Calculated properties

According to r2SCAN+rVV10, C₄H₁₄F₆N₈S₂Si (P1̄, #2) has an energy separation between the two highest valence bands of 0.00 eV.

At the DFT (r2SCAN) level, HfFeIrAl (F4̄3m, #216) shows an energy separation between the two highest valence bands of 0.00 eV.

According to r2SCAN+rVV10, C₉H₄Cl₆O₄ (P2₁, #4) has an energy separation between the two highest valence bands of 0.00 eV.

According to DFT (r2SCAN), Bi₃InTa₄O₁₆ (P1, #1) has an energy separation between the two highest valence bands of 0.21 eV.

According to DFT (r2SCAN), Sr₃H₅Cl (Cmcm, #63) has an energy separation between the two highest valence bands of 0.80 eV.

At the r2SCAN+rVV10 level, C₁₂H₁₆O₂ (P2₁/c, #14) shows an energy separation between the two highest valence bands of 0.00 eV.

According to r2SCAN+rVV10, C₈H₇N₉O₈ (P1̄, #2) has an energy separation between the two highest valence bands of 0.00 eV.

At the r2SCAN+rVV10 level, C₁₂H₁₁BrO₄ (P1̄, #2) shows an energy separation between the two highest valence bands of 0.00 eV.

According to DFT (r2SCAN), perovskite neodymium scandium oxide has an energy separation between the two highest valence bands of 0.00 eV.

At the DFT (r2SCAN) level, CdZn₂(PO₄)₂ (P1̄, #2) shows an energy separation between the two highest valence bands of 0.22 eV.

According to r2SCAN+rVV10, Ca₂GeBr₆ (P3̄1m, #162) has an energy separation between the two highest valence bands of 1.20 eV.

At the DFT (r2SCAN) level, LiBaIrF₆ (P312, #149) shows an energy separation between the two highest valence bands of 0.00 eV.